Calculated properties

- MnIr₂Co [P4/mmm, #123]: vdW-DF-C09 magnetic moment 0.47 μB/atom
- Sc₂IrCo [Fm-3m, #225]: DFT (LDA) magnetic moment 0.03 μB/atom